Relaxed structures from a DFT study of these cases:
- an O vacancy with added 2 H near the interface of Al2O3 on Ga-terminated GaAs(001)
- an O vacancy near the interface of Al2O3 on Ga-terminated GaAs(001)

They can include metastable forms and reference structures, such as a clean host or a free molecule. Learned potentials proposed many of the starting structures, and made any amorphous part.

A periodic cell (Al56As48Ga56H4O94, charge +2), relaxed in HSE06:
258
Lattice="11.3358 0 0 0 11.3358 0 -0.0466 0.1965 31.2178" pbc="T T T"
Ga 8.643 8.686 0.183
Ga 8.15 2.724 0.275
O 1.773 4.112 0.26
Ga 2.556 8.812 0.256
Ga 0.108 11.236 0.336
Ga 5.771 5.469 0.364
Ga 5.252 0.452 0.496
Ga 2.856 2.891 0.994
As 9.8 4.265 1.396
As 1.252 7.128 1.488
As 7.051 7.236 1.494
As 4.094 10.032 1.715
As 9.883 10.026 1.761
As 1.326 1.313 1.916
As 6.959 1.422 1.881
As 4.363 4.405 1.998
Ga 8.441 5.701 2.92
Ga 11.201 2.929 2.993
Ga 2.672 5.804 3.046
Ga 5.593 8.566 3.001
Ga 11.281 8.493 3.062
Ga 8.432 11.337 3.206
Ga 5.696 2.913 3.347
Ga 2.769 11.315 3.296
As 1.312 4.296 4.449
As 9.836 7.071 4.446
As 9.839 1.512 4.506
As 4.153 7.179 4.457
As 6.984 9.905 4.53
As 4.193 1.455 4.619
As 7.132 4.384 4.574
As 1.315 9.877 4.58
Ga 11.245 0.039 5.899
Ga 2.719 2.889 5.926
Ga 5.574 5.745 5.878
Ga 11.247 5.682 5.894
Ga 8.425 8.473 5.895
Ga 8.467 2.892 5.966
Ga 2.775 8.519 5.962
Ga 5.611 11.348 5.975
As 1.328 1.43 7.342
As 7.037 1.454 7.349
As 4.179 4.3 7.306
As 1.343 7.08 7.328
As 6.994 7.101 7.348
As 9.84 9.924 7.298
As 9.873 4.278 7.38
As 4.184 9.932 7.374
Ga 5.581 2.862 8.721
Ga 2.769 5.688 8.733
Ga 8.401 5.664 8.749
Ga 11.257 8.505 8.714
Ga 8.456 11.345 8.72
Ga 11.257 2.827 8.768
Ga 5.602 8.521 8.771
Ga 2.75 11.34 8.751
As 4.197 1.412 10.139
As 1.369 4.246 10.13
As 9.843 7.077 10.139
As 7.061 9.935 10.146
As 9.844 1.393 10.195
As 6.983 4.253 10.189
As 4.161 7.111 10.181
As 1.331 9.9 10.168
Ga 2.757 2.81 11.513
Ga 11.263 5.634 11.51
Ga 8.456 8.501 11.545
Ga 5.647 11.342 11.53
Ga 8.383 2.792 11.577
Ga 5.567 5.698 11.582
Ga 2.734 8.498 11.611
Ga 11.27 11.3 11.595
As 4.114 4.239 12.94
As 9.882 4.183 12.922
As 4.22 9.957 12.948
As 1.387 1.393 12.967
As 1.288 7.021 13.005
As 7.012 7.143 12.974
As 9.876 9.849 13.037
As 6.983 1.385 13.061
Ga 8.507 5.688 14.219
Ga 2.931 0.12 14.369
Ga 11.236 2.716 14.357
Ga 5.514 2.888 14.371
Ga 2.616 5.513 14.383
Ga 5.541 8.524 14.4
Ga 8.419 11.224 14.409
Ga -0.021 8.459 14.481
As 7.098 4.286 15.583
As 4.165 6.87 15.658
As 1.679 9.856 15.687
As 9.932 1.203 15.824
As 1.175 4.103 15.903
As 9.773 6.991 15.869
As 6.926 9.969 15.928
As 4.093 1.661 15.975
Ga 8.449 2.791 16.878
Ga 5.7 5.601 17.044
Ga 7.949 8.078 17.082
Ga 3.042 8.351 17.131
Ga 0.325 11.249 17.062
Ga 5.826 0.474 17.188
Ga 10.789 5.205 17.23
Ga 2.285 2.681 17.588
O 7.11 1.871 17.914
O 6.529 7.113 17.87
O 9.477 3.961 17.955
H 4.991 4.548 18.018
H 1.643 7.835 17.964
O 1.279 1.15 18.219
O 4.295 8.619 18.492
O 0.097 10.094 18.518
H 9.731 9.079 18.599
O 8.963 8.476 18.676
O 4.745 11.345 18.655
O 2.678 3.928 18.975
O -0.003 5.284 19.003
Al 5.602 7.631 19.434
Al 1.127 8.728 19.361
Al 7.381 2.41 19.6
Al 10.089 3.981 19.672
Al 4.027 9.912 19.718
O 2.261 10.04 19.696
Al 1.04 11.394 19.675
O 6.519 3.907 20.018
Al 4.218 4.227 19.957
O 4.652 6.081 19.967
O 6.575 9.414 20.013
Al 5.082 0.947 20.068
O 9.084 2.419 20.058
Al 1.323 4.745 20.118
Al 8.039 8.394 20.188
O 6.78 0.914 20.332
O 0.301 3.199 20.337
O 7.139 6.93 20.337
O 1.845 7.197 20.342
O 4.277 2.411 20.651
O 11.274 8.668 20.664
O 10.798 11.401 20.674
Al 7.341 5.266 20.844
O 9.104 4.941 20.869
Al 3.432 6.845 21.034
O 4.385 8.479 20.956
O 1.813 0.986 21.057
O 4.264 11.134 21.114
Al 9.695 1.3 21.249
O 2.917 4.876 21.232
Al 7.326 10.728 21.191
O 8.727 9.544 21.258
O 0.37 5.369 21.621
Al 0.411 7.18 21.557
Al 10.41 9.882 21.595
Al 0.864 2.297 21.705
Al 3.358 1.301 21.84
O 8.487 0.501 22.159
O 10.019 7.154 22.315
Al 10.029 5.325 22.441
Al 5.08 9.312 22.429
O 6.741 5.276 22.519
O 10.702 1.976 22.555
O 6.394 10.51 22.703
O 2.17 2.82 22.798
O 3.609 6.787 22.85
Al 2.898 4.532 23.015
O 1.066 7.712 23.136
O 6.136 7.95 23.088
O 6.62 2.208 23.283
O 8.99 3.903 23.332
Al 5.382 6.26 23.338
O 10.841 9.97 23.268
O 3.984 0.894 23.435
Al 7.205 3.861 23.53
O 4.554 4.526 23.574
O 3.699 9.461 23.565
Al 7.666 0.317 23.742
Al 2.631 7.99 23.885
Al 9.797 2.479 23.998
Al 10.716 7.463 23.959
O 10.743 5.691 24.118
O 1.523 0.769 24.305
Al 5.343 1.612 24.294
Al 7.279 8.673 24.255
O 8.292 10.106 24.45
Al 0.404 10.754 24.506
Al 3.079 10.974 24.461
O 2.023 4.468 24.58
Al 1.542 2.621 24.671
O 8.757 1.362 24.822
O 8.786 7.726 24.81
O 11.134 3.034 24.987
O 1.799 9.745 25.036
O 5.284 6.365 25.081
O 6.45 0.47 25.184
O 6.77 4.287 25.166
Al 4.964 4.509 25.375
O 4.646 2.693 25.47
Al 10.837 4.722 25.521
O 2.324 7.219 25.528
Al 9.53 9.385 25.531
O 11.05 8.226 25.575
O 6.157 8.951 25.675
O 10.618 10.797 25.856
O 4.027 11.452 25.911
Al 2.218 5.483 26.07
Al 1.345 8.528 26.268
Al 7.806 1.152 26.423
O 2.03 2.344 26.415
O 9.352 5.136 26.39
Al 5.824 7.343 26.409
Al 5.664 10.537 26.393
Al 3.714 1.782 26.612
O 3.756 4.899 26.633
Al 8.914 7.094 26.599
Al 7.556 4.572 26.75
O 0.619 5.206 26.793
O 7.294 6.507 26.889
O 7.912 2.788 27.017
O 8.884 8.926 27.114
O 4.587 7.246 27.628
Al 10.537 11.109 27.587
O 6.699 11.494 27.594
O 9.075 0.708 27.798
Al 0.849 2.319 27.811
O 6.016 4.508 27.823
O 2.081 9.054 27.785
O 4.801 9.859 27.836
O 0.695 0.575 28.043
O 10.648 3.17 28.004
O 9.928 6.925 28.045
O 4.34 1.683 28.226
Al 10.348 5.172 28.172
Al 4.477 5.54 28.289
Al 8.986 2.646 28.431
Al 3.728 8.556 28.421
O 11.005 9.714 28.527
O 8.584 4.499 28.769
Al 9.654 8.572 28.81
Al 4.786 11.314 28.792
O 2.95 5.416 29.047
Al 1.412 10.373 28.953
O 1.849 2.85 29.15
Al 7.67 11.452 29.23
Al 6.903 4.827 29.321
O 3.004 11.309 29.307
Al 3.125 1.733 29.551
O 0.058 5.331 29.629
O 8.413 9.842 29.725
Al 1.69 4.594 29.808
O 5.619 5.98 29.765
O 8.259 1.838 29.874
O 3.513 8.504 30.09
O 5.988 11.438 30.074
H 10.738 0.931 30.412
O 9.778 7.732 30.497
O 1.166 10.138 30.723
O 6.885 4.204 30.952
O 3.938 1.963 31.066
Ga 10.838 6.26 31.181

A periodic cell (Al56As48Ga56H4O94, charge +1, net moment 1 μB), relaxed in HSE06:
258
Lattice="11.3358 0 0 0 11.3358 0 -0.0466 0.1965 31.2178" pbc="T T T"
O 1.783 4.131 0.242
Ga 8.654 8.705 0.172
Ga 2.561 8.823 0.237
Ga 8.157 2.75 0.266
Ga 5.788 5.488 0.346
Ga 0.117 11.249 0.33
Ga 5.258 0.472 0.494
Ga 2.864 2.912 0.984
As 9.815 4.282 1.388
As 1.26 7.14 1.478
As 7.066 7.252 1.488
As 4.103 10.042 1.704
As 9.896 10.039 1.757
As 1.34 1.329 1.91
As 6.97 1.443 1.876
As 4.379 4.422 1.985
Ga 8.458 5.718 2.919
Ga 11.216 2.944 2.993
Ga 2.689 5.82 3.041
Ga 5.607 8.581 2.999
Ga 11.297 8.506 3.06
Ga 8.447 11.355 3.204
Ga 5.709 2.933 3.346
Ga 2.784 11.329 3.292
As 1.335 4.309 4.448
As 9.855 7.085 4.446
As 9.858 1.524 4.508
As 4.173 7.19 4.459
As 7.004 9.917 4.53
As 4.212 1.467 4.616
As 7.15 4.399 4.573
As 1.334 9.89 4.579
Ga 11.268 0.051 5.909
Ga 2.742 2.9 5.935
Ga 11.272 5.697 5.897
Ga 5.598 5.758 5.89
Ga 8.448 8.487 5.906
Ga 8.487 2.907 5.972
Ga 2.796 8.533 5.966
Ga 5.631 11.361 5.979
As 4.206 4.308 7.315
As 1.368 7.093 7.333
As 9.868 9.934 7.31
As 1.355 1.439 7.353
As 7.06 1.464 7.352
As 9.901 4.29 7.379
As 7.022 7.111 7.36
As 4.208 9.943 7.378
Ga 5.611 2.87 8.741
Ga 2.794 5.699 8.745
Ga 11.293 8.518 8.738
Ga 8.479 11.357 8.733
Ga 11.281 2.841 8.78
Ga 8.441 5.675 8.768
Ga 5.625 8.532 8.786
Ga 2.78 11.346 8.773
As 1.393 4.258 10.14
As 4.23 1.416 10.159
As 9.871 1.403 10.2
As 7.031 4.251 10.199
As 4.187 7.119 10.189
As 9.88 7.09 10.16
As 1.371 9.906 10.197
As 7.086 9.945 10.157
Ga 2.78 2.817 11.526
Ga 11.308 5.654 11.545
Ga 8.421 2.788 11.617
Ga 5.616 5.708 11.579
Ga 8.488 8.52 11.568
Ga 5.682 11.346 11.566
Ga 11.296 11.318 11.613
Ga 2.777 8.498 11.656
As 4.174 4.239 12.915
As 9.919 4.198 12.945
As 1.402 1.414 12.983
As 7.047 7.149 12.978
As 4.278 9.95 12.991
As 7.031 1.368 13.106
As 1.333 7.027 13.05
As 9.905 9.874 13.053
Ga 8.534 5.696 14.243
Ga 2.93 0.105 14.368
Ga 11.279 2.764 14.409
Ga 5.529 2.875 14.379
Ga 2.712 5.499 14.388
Ga 5.635 8.531 14.462
Ga 11.31 8.467 14.514
Ga 8.469 11.21 14.501
As 7.085 4.309 15.575
As 4.226 6.896 15.673
As 1.698 9.85 15.707
As 9.979 1.251 15.882
As 1.306 4.127 15.907
As 9.813 6.982 15.889
As 4.123 1.599 15.955
As 7.03 9.895 16.058
Ga 8.339 2.75 16.862
Ga 5.727 5.626 17.094
Ga 0.386 11.263 17.108
Ga 5.822 0.4 17.204
Ga 3.14 8.377 17.18
Ga 0.196 5.828 17.299
Ga 8.068 7.969 17.286
Ga 2.381 2.65 17.58
O 7.027 1.744 17.861
H 4.962 4.583 18.012
O 6.622 7.036 18.008
H 1.735 7.873 17.976
O 1.347 1.158 18.259
O 8.742 3.633 18.42
O 4.419 8.568 18.514
O 0.211 10.117 18.582
O 4.749 11.366 18.692
H 9.859 8.741 18.807
O 11.287 4.937 18.938
O 9.174 8.06 18.911
O 2.743 3.83 19.02
Al 1.247 8.757 19.387
Al 7.548 2.475 19.464
Al 5.772 7.69 19.577
Al 9.985 3.86 19.702
Al 4.224 9.863 19.749
O 2.397 10.046 19.741
Al 1.148 11.381 19.712
O 6.396 3.823 20.031
Al 4.332 4.139 20.017
Al 5.241 0.921 20.096
Al 1.31 4.546 20.135
O 4.791 6.01 20.117
O 6.217 9.467 20.198
O 6.937 0.862 20.308
O 1.86 7.166 20.299
O 9.082 2.388 20.383
O 0.273 3.089 20.488
O 7.235 6.947 20.494
O 4.332 2.328 20.709
Al 8.772 7.743 20.671
O -0.026 8.662 20.673
O 9.027 4.978 20.836
Al 7.211 5.21 20.815
O 10.871 11.38 20.758
Al 3.437 6.759 21.023
O 4.228 8.388 21.021
O 1.874 0.928 21.149
O 2.887 4.827 21.224
O 8.731 9.421 21.166
Al 7.328 10.575 21.162
O 4.409 11.09 21.194
Al 9.713 1.205 21.398
Al 0.489 7.144 21.497
O 0.308 5.374 21.566
Al 10.389 9.884 21.591
Al 3.46 1.194 21.819
Al 0.875 2.183 21.834
O 9.853 7.163 22.066
O 8.537 0.293 22.225
Al 5.039 9.305 22.334
Al 9.975 5.293 22.377
O 6.707 5.214 22.52
O 10.73 1.818 22.724
O 6.479 10.34 22.825
O 2.101 2.879 22.894
O 3.495 6.671 22.884
Al 2.869 4.6 23.036
O 0.989 7.701 23.099
O 6.048 7.906 23.072
O 6.639 2.144 23.271
O 9.003 3.879 23.292
Al 5.354 6.228 23.33
O 10.743 9.777 23.321
O 3.969 0.893 23.466
Al 7.212 3.82 23.509
O 3.656 9.452 23.534
O 4.531 4.477 23.587
Al 7.647 0.377 23.765
Al 10.593 7.646 23.877
Al 2.58 7.982 23.854
O 10.612 5.839 24.007
Al 9.808 2.507 24.06
Al 7.157 8.887 24.117
O 1.48 0.749 24.299
Al 5.319 1.643 24.298
Al 0.358 10.731 24.479
Al 3.044 10.955 24.455
O 1.96 4.562 24.601
O 8.24 10.229 24.588
Al 1.52 2.665 24.668
O 8.772 7.852 24.684
O 8.726 1.43 24.857
O 11.131 3.142 24.996
O 1.745 9.721 25
O 6.769 4.25 25.144
O 5.257 6.333 25.075
O 6.401 0.522 25.211
Al 4.956 4.504 25.381
Al 10.867 4.865 25.417
O 4.625 2.696 25.492
O 2.307 7.249 25.521
Al 9.473 9.429 25.538
O 10.995 8.214 25.593
O 6.095 8.993 25.622
O 10.605 10.816 25.848
O 3.97 11.437 25.924
Al 2.22 5.531 26.085
O 9.367 5.179 26.323
Al 5.827 7.369 26.341
Al 1.3 8.528 26.26
Al 7.774 1.177 26.435
O 2.008 2.357 26.402
Al 5.633 10.559 26.382
Al 8.937 7.128 26.53
Al 3.683 1.77 26.607
O 3.741 4.904 26.641
Al 7.571 4.605 26.709
O 0.59 5.298 26.772
O 7.311 6.537 26.797
O 7.902 2.816 27.031
O 8.85 8.933 27.109
O 6.674 0.18 27.608
O 4.604 7.272 27.593
Al 10.528 11.129 27.579
O 9.06 0.719 27.799
Al 0.842 2.335 27.806
O 6.028 4.561 27.791
O 2.071 9.07 27.762
O 4.802 9.876 27.841
O 0.687 0.592 28.043
O 10.653 3.195 28
O 9.916 6.945 28.015
Al 10.378 5.206 28.115
O 4.332 1.7 28.216
Al 4.485 5.574 28.265
Al 8.989 2.689 28.426
Al 3.725 8.57 28.392
O 10.994 9.727 28.508
O 8.596 4.543 28.733
Al 9.641 8.579 28.785
Al 4.802 11.337 28.784
Al 1.411 10.384 28.937
O 2.958 5.457 29.036
O 1.856 2.873 29.134
Al 7.677 11.476 29.223
Al 6.918 4.862 29.29
O 3.005 11.323 29.3
Al 3.124 1.746 29.543
O 0.071 5.358 29.6
O 5.63 6.007 29.749
O 8.414 9.864 29.721
Al 1.701 4.62 29.79
O 8.271 1.87 29.87
O 3.502 8.51 30.063
O 5.995 11.465 30.078
H 10.744 0.951 30.414
O 9.778 7.746 30.479
O 1.165 10.148 30.709
O 6.904 4.232 30.923
O 3.941 1.98 31.057
Ga 10.842 6.276 31.155

A periodic cell (Al56As48Ga56H4O94), relaxed in HSE06:
258
Lattice="11.3358 0 0 0 11.3358 0 -0.0466 0.1965 31.2178" pbc="T T T"
Ga 8.664 8.701 0.163
Ga 2.569 8.821 0.231
Ga 8.16 2.749 0.264
O 1.738 4.085 0.251
Ga 5.798 5.498 0.343
Ga 0.13 11.246 0.33
Ga 5.26 0.469 0.489
Ga 2.863 2.9 0.983
As 9.823 4.281 1.384
As 1.268 7.137 1.472
As 7.082 7.253 1.495
As 4.113 10.037 1.704
As 9.905 10.034 1.753
As 1.351 1.316 1.923
As 6.973 1.442 1.874
As 4.38 4.421 1.97
Ga 8.474 5.717 2.922
Ga 11.228 2.945 2.989
Ga 2.699 5.821 3.039
Ga 5.623 8.584 3.001
Ga 11.309 8.504 3.061
Ga 8.457 0.02 3.199
Ga 5.714 2.938 3.341
Ga 2.799 11.321 3.302
As 1.346 4.311 4.448
As 9.869 1.527 4.503
As 9.871 7.084 4.452
As 4.188 7.192 4.455
As 7.018 9.921 4.532
As 4.226 1.469 4.62
As 7.16 4.399 4.572
As 1.346 9.885 4.587
Ga 11.281 0.058 5.91
Ga 2.756 2.905 5.939
Ga 11.288 5.698 5.908
Ga 5.613 5.764 5.892
Ga 8.465 8.493 5.911
Ga 8.502 2.908 5.974
Ga 2.817 8.53 5.974
Ga 5.649 11.367 5.988
As 4.221 4.316 7.316
As 1.393 7.09 7.34
As 9.884 9.944 7.313
As 1.368 1.446 7.353
As 7.08 1.469 7.36
As 9.916 4.289 7.387
As 7.038 7.118 7.362
As 4.227 9.946 7.385
Ga 5.631 2.884 8.744
Ga -0.01 8.536 8.734
Ga 11.302 2.845 8.799
Ga 2.814 5.696 8.767
Ga 8.455 5.682 8.774
Ga 5.648 8.538 8.8
Ga 2.794 11.357 8.777
Ga 8.496 11.361 8.752
As 9.915 7.104 10.134
As 4.245 1.434 10.15
As 9.897 1.402 10.218
As 1.419 4.252 10.166
As 7.04 4.266 10.208
As 4.208 7.126 10.201
As 1.396 9.919 10.205
As 7.103 9.952 10.177
Ga 0 5.686 11.543
Ga 2.81 2.805 11.568
Ga 8.444 2.804 11.618
Ga 5.619 5.712 11.612
Ga 8.537 8.518 11.562
Ga -0.013 11.316 11.648
Ga 5.68 11.369 11.57
Ga 2.81 8.517 11.675
As 9.937 4.24 12.918
As 1.454 1.377 13.027
As 4.17 4.253 12.963
As 7.089 7.16 12.956
As 4.294 9.983 13.012
As 7.036 1.392 13.089
As 1.356 7.058 13.055
As 9.943 9.846 13.073
Ga -0.001 2.821 14.345
Ga 8.529 5.698 14.255
Ga 5.55 2.885 14.412
Ga 2.749 5.593 14.444
Ga 5.727 8.596 14.432
Ga 8.484 11.226 14.452
Ga 2.916 11.352 14.505
Ga 0.057 8.49 14.587
As 7.119 4.297 15.618
As 4.337 7.008 15.603
As 9.975 1.329 15.729
As 1.281 4.165 15.924
As 9.806 6.976 15.879
As 1.704 9.779 15.922
As 4.142 1.63 15.985
As 7.108 9.938 16.061
Ga 8.448 2.781 16.909
Ga 0.332 0.114 16.998
Ga 5.763 5.715 17.044
Ga 5.836 0.403 17.215
Ga 10.838 5.217 17.248
Ga 3.07 8.037 17.359
Ga 8.165 8.035 17.371
Ga 2.382 2.715 17.61
H 2.037 6.997 17.829
H 0.269 7.985 17.757
O 7.137 1.82 17.944
O 9.511 3.919 17.95
H 5.006 4.737 18.018
O 6.653 7.122 17.984
O 1.309 1.262 18.192
O 11.008 10.608 18.502
O 4.376 8.466 18.642
O 4.744 11.237 18.627
Al 10.934 8.884 18.832
O 9.219 8.237 18.929
O 2.818 3.913 18.99
O 11.29 5.264 19.028
O 2.109 10.077 19.451
Al 5.808 7.66 19.574
Al 1.021 11.403 19.63
Al 7.343 2.276 19.653
Al 10.1 3.942 19.668
Al 3.749 9.706 19.782
Al 5.075 0.709 20.087
O 9.054 2.361 20.094
O 6.413 3.78 20.059
Al 4.331 4.071 20.07
Al 1.381 4.839 20.115
O 4.892 6.043 20.216
O 0.327 3.213 20.318
O 1.854 6.661 20.328
O 6.785 0.731 20.364
O 7.321 6.921 20.44
O 6.115 9.308 20.523
Al 8.818 7.79 20.64
O 11.172 8.626 20.607
O 4.328 2.225 20.669
O 9.019 4.88 20.829
Al 7.215 5.214 20.826
O 10.833 11.364 20.843
O 1.788 1.006 21.051
Al 3.442 6.689 21.051
O 3.84 8.424 21.135
O 4.178 10.99 21.177
Al 9.671 1.252 21.29
O 3.045 4.678 21.281
O 8.7 9.425 21.289
Al 7.289 10.52 21.27
Al 0.508 7.113 21.399
Al 10.38 9.873 21.648
Al 0.861 2.333 21.702
O 0.277 5.317 21.671
Al 3.34 1.208 21.821
O 9.822 7.132 22.069
O 8.484 0.401 22.195
Al 5.002 9.298 22.211
Al 9.955 5.289 22.392
O 6.709 5.23 22.527
O 10.675 2.004 22.56
O 2.119 2.824 22.863
O 3.504 6.577 22.922
O 6.421 10.385 22.885
O 0.998 7.724 23.012
Al 2.94 4.543 23.056
O 6.007 7.911 23.05
O 6.623 2.163 23.28
O 8.958 3.917 23.325
Al 5.357 6.227 23.342
O 3.954 0.886 23.446
O 10.727 9.747 23.367
Al 7.175 3.841 23.535
O 4.593 4.423 23.636
O 3.675 9.431 23.567
Al 7.63 0.409 23.764
Al 10.611 7.637 23.84
Al 2.6 7.953 23.783
Al 9.792 2.524 24.002
O 10.607 5.848 24.034
Al 7.105 8.917 24.088
O 1.456 0.734 24.274
Al 5.293 1.647 24.289
Al 3.056 10.922 24.439
Al 0.362 10.712 24.503
Al 1.509 2.62 24.633
O 1.993 4.496 24.591
O 8.23 10.239 24.554
O 8.758 7.855 24.687
O 8.735 1.443 24.842
O 11.124 3.122 24.957
O 1.745 9.733 25.027
O 5.275 6.324 25.092
O 6.401 0.545 25.223
O 6.778 4.249 25.182
Al 4.973 4.495 25.423
Al 10.86 4.841 25.409
O 4.63 2.685 25.518
O 2.296 7.224 25.469
Al 9.462 9.424 25.496
O 10.999 8.201 25.577
O 6.1 8.994 25.63
O 10.587 10.813 25.846
O 3.971 11.429 25.913
Al 2.222 5.509 26.04
Al 1.31 8.501 26.232
O 9.377 5.159 26.339
Al 5.844 7.369 26.349
Al 7.773 1.185 26.427
O 1.994 2.324 26.387
Al 5.63 10.562 26.37
Al 8.952 7.136 26.504
Al 3.671 1.751 26.603
Al 7.588 4.607 26.728
O 3.732 4.911 26.662
O 0.603 5.271 26.755
O 7.329 6.54 26.818
O 7.903 2.812 27.048
O 8.868 8.945 27.098
O 6.666 0.18 27.613
O 4.609 7.267 27.599
Al 10.515 11.105 27.574
O 9.053 0.708 27.806
Al 0.839 2.315 27.792
O 6.033 4.562 27.806
O 2.067 9.041 27.755
O 4.802 9.873 27.834
O 0.676 0.574 28.041
O 10.657 3.183 27.998
O 9.929 6.943 27.998
Al 10.39 5.202 28.097
O 4.328 1.693 28.212
Al 4.496 5.574 28.278
Al 8.996 2.683 28.432
Al 3.727 8.571 28.384
O 10.995 9.718 28.522
O 8.608 4.54 28.744
Al 9.645 8.568 28.768
Al 4.817 11.338 28.77
Al 1.409 10.369 28.925
O 1.85 2.853 29.125
O 3.021 5.402 29.126
Al 7.683 11.472 29.214
Al 6.935 4.876 29.296
O 3.008 11.308 29.289
Al 3.122 1.73 29.535
O 0.09 5.357 29.584
O 8.413 9.857 29.719
Al 1.706 4.59 29.799
O 5.671 6.043 29.753
O 8.28 1.865 29.878
O 3.505 8.501 30.058
O 6 11.463 30.078
H 10.754 0.959 30.426
O 9.779 7.734 30.469
O 1.173 10.145 30.707
O 6.905 4.231 30.925
O 3.934 1.967 31.054
Ga 10.851 6.268 31.139
